zinc-blende GaAs [F-43m], interstitial W, charge +1, spin 1/2, about C3v symmetry, nucleus: As with 4 Ga at 2.37 to 2.46 Å, 5.11 Å from the atom with the most spin
functional: PBEsol on HSE06 geometries
⁷⁵As nuclear quadrupole coupling constant: 46.6 MHz
Voronoi spin population of the atom: 0.039 electrons